Crystal; Symmetry; Case; Method; Remark; Result
TaSi2; P6222; W on Ta's site, rich limits set by the pure elements or spontaneous vacancies, ignoring other compounds; PBEsol on r2SCAN geometries; not checked against measurements; "defect formation energy of dissolved W, Ta-rich chemical potentials, bulk W reference 0.65 eV; defect formation energy of dissolved W, Si-rich chemical potentials, bulk W reference -1.09 eV"
Ta; No. 229; F–vacancy complex, fluorine uptake from gaseous F2 at a site bordered by 5 Ta, counting the cost of creating the vacancy; r2SCAN+rVV10 on rescaled r2SCAN geometries; not checked against measurements; "E_sol (no ZPE) -0.66 eV; solution energy including r2SCAN zero-point energy -0.65 eV"
TiC; No. 225; Ni-for-C substitution, Δμi ≤ 0 and vacancy E_f ≥ 0 as the only bounds on the rich limits, no limits from other compounds; PBEsol on r2SCAN geometries; not checked against measurements; "defect formation energy of dissolved Ni, Ti-rich chemical potentials, bulk Ni reference 2.79 eV; defect formation energy of dissolved Ni, C-rich chemical potentials, bulk Ni reference 3.46 eV"
RhAl; Pm-3m; Cl trapped at a vacancy of Rh, Cl next to 8 Al and 5 Rh, including the vacancy's formation, Cl taken from Cl2 gas, removed Rh referred to the pure element; r2SCAN+rVV10 on rescaled r2SCAN geometries; not checked against measurements; "E_sol (no ZPE) 4.69 eV; solution energy including r2SCAN zero-point energy 4.70 eV"
added Ru atom in a-Hf2Si2O5N2; -; q = +3 e, Fermi level in mid-gap, arithmetic mean over the global-minimum sites of the cells; HSE06 on r2SCAN geometries; "not checked against measurements; a learned potential made the glass"; solution energy relative to an isolated Ru atom -1.95 eV
NbC; No. 225; Mo-for-Nb substitution; DFT-r2SCAN; not checked against measurements; dissolution energy of Mo with elemental bulk Mo and Nb as reference states 1.59 eV
WN; No. 221; Ru-for-W substitution; RPBE on r2SCAN geometries; not checked against measurements; dissolution energy of Ru with elemental bulk Ru and W as reference states 1.39 eV
AlV2C; No. 194; Cu-for-Al substitution; RPBE on r2SCAN geometries; not checked against measurements; dissolution energy of Cu with elemental bulk Cu and Al as reference states 0.82 eV
interstitial Ni in a-SiCN:H with 39 at.% H; -; q = +3 e, Fermi level in mid-gap, arithmetic mean over the global-minimum sites of the cells; r2SCAN+rVV10 on r2SCAN geometries; "not checked against measurements; the glass is a bond-switching model; charge or spin leaves the guest in some cells; the glass settled further in some cells"; "solution energy relative to bulk Ni 7.08 eV; solution energy relative to an isolated Ni atom 2.24 eV"
H12Si108 model of a-Si:H with 10% H; -; one NH3 molecule, at the minimum-energy site of one simulation cell, centre 2.73 Å from the closest atom of the guest-free glass, closest contact H···H = 1.85 Å; r2SCAN on r2SCAN+rVV10 geometries; "not checked against measurements; a learned potential made the glass; bonds of the glass change"; solution energy (relative to the free gas, negative if bound) -1.00 eV
amorphous SiBCN (hydrogen content 8 at.%, cell composition Si28B24N54C8H10); -; one NH3 molecule, energetically preferred site in one glass model, centered 1.95 Å from the nearest atom of the unperturbed network, closest approach N–B at 1.61 Å; r2SCAN+rVV10; "not checked against measurements; the glass is a bond-switching model; for the intact gas, which may also react with the glass"; "solution energy (relative to the free gas, negative if bound) -1.05 eV; E_sol(with ZPE) − E_sol(without ZPE) 0.20 eV"
single In impurity atom in a borosilicate glass of composition four B to 15 Si; -; in the 0 charge state, mean over the most stable site of each cell; r2SCAN+rVV10 on r2SCAN geometries; "not checked against measurements; the glass is a bond-switching model"; "solution energy relative to bulk In 1.94 eV; solution energy relative to an isolated In atom -0.70 eV"
added Rh atom in a-HfO2; -; q = +2 e, Fermi level in mid-gap, arithmetic mean over the global-minimum sites of the cells; r2SCAN+rVV10 on r2SCAN geometries; "not checked against measurements; a learned potential made the glass; the glass settled further in some cells"; "solution energy relative to bulk Rh 2.48 eV; solution energy relative to an isolated Rh atom -3.31 eV"
TiSi2; No. 70; Hf-for-Si substitution; RPBE on r2SCAN geometries; not checked against measurements; dissolution energy of Hf with elemental bulk Hf and Si as reference states 1.34 eV
W; No. 229; interstitial I atom, most stable configuration, 9 W neighboring I, off-lattice host W, I chemical potential from HI (reactant) and H2 (product); DFT-r2SCAN; "not checked against measurements; the small cell strains the interstitial, raising its energy"; "E_sol (no ZPE) 14.81 eV; E_sol (with ZPE) 14.84 eV"
an extra Ge atom in fluorosilicate glass (SiOF) with 7% F; -; charge 0, mean over cells' lowest sites; DD-PBE0 on r2SCAN geometries; "not checked against measurements; the glass is a bond-switching model"; solution energy relative to an isolated Ge atom -0.36 eV
FSG dielectric (SiOF) with [F] = 7 at.% (Si36F8O68); -; one Cl2 molecule, energetically preferred site in one glass model, centered 2.72 Å from the nearest atom of the unperturbed network, closest approach Cl–O at 2.97 Å; r2SCAN+rVV10; "not checked against measurements; the glass is a bond-switching model"; "solution energy (relative to the free gas, negative if bound) -0.50 eV; E_sol(with ZPE) − E_sol(without ZPE) 0.02 eV"
added Sr atom in a-SiO2; -; in the 0 charge state, mean over the most stable site of each cell; PBEsol on r2SCAN geometries; "not checked against measurements; a learned potential made the glass"; "solution energy relative to bulk Sr -0.64 eV; solution energy relative to an isolated Sr atom -2.46 eV"
amorphous SiOCN with 11% H (modelled as Si40O40N18C10H14); -; one Xe atom, at one cell's lowest site, centred 2.82 Å from the nearest atom of the undisturbed glass, closest contact Xe to H 2.84 Å; r2SCAN+rVV10; "not checked against measurements; the glass is a bond-switching model"; "solution energy (relative to the free gas, negative if bound) -0.20 eV; E_sol(with ZPE) − E_sol(without ZPE) 0.01 eV"
interstitial Sn in fluorinated silica glass (SiOF) containing 7% F; -; q = +2 e, Fermi level in mid-gap, arithmetic mean over the global-minimum sites of the cells; HSE06 on r2SCAN geometries; "not checked against measurements; the glass is a bond-switching model"; solution energy relative to an isolated Sn atom -0.38 eV
added Hf atom in a-Ti42C17N41; -; atom relaxed after insertion at the largest voids, unweighted mean over sites; DFT-r2SCAN; "not checked against measurements; a learned potential made the glass"; solution energy relative to bulk Hf -1.92 eV
Ti2CN; No. 141; Al-for-C substitution, alloy with ordered site occupancies; optB86b-vdW on r2SCAN geometries; not checked against measurements; defect formation energy of dissolved Al, carbon chemical potential from diamond, Al from its bulk 6.06 eV
TaB2; No. 191; hydrogen trapped by the tantalum vacancy, Ta vacancy creation plus H insertion beside 1 B, chemical potentials set by H2 gas and pure tantalum; r2SCAN+rVV10 on rescaled r2SCAN geometries; "not checked against measurements; the real crystal is probably full of vacancies, unlike this ideal one"; "E_sol (no ZPE) 1.75 eV; solution energy including r2SCAN zero-point energy 1.81 eV"
Ru_i in a-SiN:H ([H] = 20 at.%); -; q = +4 e, Fermi level in mid-gap, arithmetic mean over the global-minimum sites of the cells; r2SCAN+rVV10 on r2SCAN geometries; "not checked against measurements; the glass is a bond-switching model; charge or spin leaves the guest in some cells; an electronic state is unsure"; "solution energy relative to bulk Ru 9.64 eV; solution energy relative to an isolated Ru atom 2.97 eV"
TiB2; No. 191; Ru-for-Ti substitution; RPBE on r2SCAN geometries; "not checked against measurements; may not be converged with the cell's size"; dissolution energy of Ru with elemental bulk Ru and Ti as reference states 3.75 eV
Ti2N; P42/mnm; interstitial O, most stable site, O next to 6 Ti and 2 N, O taken from O2 gas; PBEsol on rescaled r2SCAN geometries; not checked against measurements; "E_sol (no ZPE) -4.24 eV; solution energy including r2SCAN zero-point energy -4.21 eV"
Si3N4 glass; -; one H2 molecule, energetically preferred site in one glass model, centered 2.39 Å from the nearest atom of the unperturbed network, closest approach H–N at 2.24 Å; r2SCAN+rVV10; "not checked against measurements; a learned potential made the glass; for the intact gas, which may also react with the glass"; "solution energy (relative to the free gas, negative if bound) 0.34 eV; E_sol(with ZPE) − E_sol(without ZPE) 0.17 eV"
NiAl; Pm-3m; interstitial Br, most stable site, Br next to 4 Ni and 4 Al, Br taken from HBr with release of H2; PBEsol on rescaled r2SCAN geometries; "not checked against measurements; the small cell strains the interstitial, raising its energy"; "E_sol (no ZPE) 7.52 eV; solution energy including r2SCAN zero-point energy 7.53 eV"
organosilicate glass (SiCOH) with one methyl group to three Si (modelled as Si30C10O55H30); -; one He atom, at one cell's lowest site, centred 2.77 Å from the nearest atom of the undisturbed glass, closest contact He to H 2.79 Å; rev-vdW-DF2 on r2SCAN+rVV10 geometries; "not checked against measurements; the glass is a bond-switching model"; solution energy (relative to the free gas, negative if bound) -0.05 eV
added Mg atom in a-LaAlO3; -; q = +2 e, Fermi level in mid-gap, arithmetic mean over the global-minimum sites of the cells; DFT-r2SCAN; "not checked against measurements; a learned potential made the glass"; "solution energy relative to bulk Mg -2.73 eV; solution energy relative to an isolated Mg atom -4.43 eV"
MoC; No. 187; Co-for-C substitution; optB86b-vdW on r2SCAN geometries; not checked against measurements; defect formation energy of dissolved Co, carbon chemical potential from diamond, Co from its bulk 4.81 eV
Co; Fm-3m; interstitial C, ferromagnetic, most stable site, C next to 6 Co, C taken from diamond; RPBE; this method missed its lab check on heats of solution; E_sol (no ZPE) 0.52 eV